{"compound": "tetragonal Pt15CuSi8", "space_group": "I-4m2, no. 119", "method": "r²SCAN", "shear modulus μ [GPa]": 67, "elastic modulus (E) [GPa]": 183}
{"compound": "AgIn3As2Se2", "space_group": "P-4m2", "method": "r2SCAN+rVV10", "shear modulus μ [GPa]": 19, "elastic modulus (E) [GPa]": 50}
{"compound": "Eu3Au", "space_group": "Pnma", "method": "r²SCAN", "shear modulus μ [GPa]": 8, "elastic modulus (E) [GPa]": 21}
{"compound": "tetragonal HfNbSn", "space_group": "I4/mmm, no. 139", "method": "r²SCAN", "shear modulus μ [GPa]": 40, "elastic modulus (E) [GPa]": 109}
{"compound": "orthorhombic CaW15Rh48", "space_group": "Fmm2, no. 42", "method": "GGA-PBEsol", "shear modulus μ [GPa]": 154, "elastic modulus (E) [GPa]": 396}
{"compound": "NdNiAl2", "space_group": "Cmcm", "method": "r²SCAN", "shear modulus μ [GPa]": 53, "elastic modulus (E) [GPa]": 132}
{"compound": "rhombohedral CaNiPd3O8", "space_group": "R-3m, no. 166", "method": "r2SCAN+U", "shear modulus μ [GPa]": 47, "elastic modulus (E) [GPa]": 119}
{"compound": "hexagonal GdMg2Cu9", "space_group": "P6_3/mmc, no. 194", "method": "r²SCAN", "shear modulus μ [GPa]": 46, "elastic modulus (E) [GPa]": 122}
{"compound": "tetragonal Ti8Si", "space_group": "I4/mmm, no. 139", "method": "r²SCAN", "shear modulus μ [GPa]": 50, "elastic modulus (E) [GPa]": 133}
{"compound": "GaZr3N4", "space_group": "Pm-3m", "method": "r2SCAN+rVV10", "shear modulus μ [GPa]": 123, "elastic modulus (E) [GPa]": 316}
{"compound": "monoclinic La6Ir2O", "space_group": "P2_1/c, no. 14", "method": "r2SCAN+rVV10", "shear modulus μ [GPa]": 20, "elastic modulus (E) [GPa]": 54}
{"compound": "monoclinic RbTaO3", "method": "r2SCAN+rVV10", "shear modulus μ [GPa]": 29, "elastic modulus (E) [GPa]": 78}